DFT results

| Compound | Space group | Theory | Elastic constant (C11) [GPa] | Elastic constant (C12) [GPa] | Elastic constant (C13) [GPa] | Elastic constant (C33) [GPa] | Elastic constant (C44) [GPa] | Elastic constant (C66) [GPa] |
|---|---|---|---|---|---|---|---|---|
| YSc4Zn5 | P4/mmm | r²SCAN | 113 | 61.2 | 59.9 | 119 | 67.8 | 70.1 |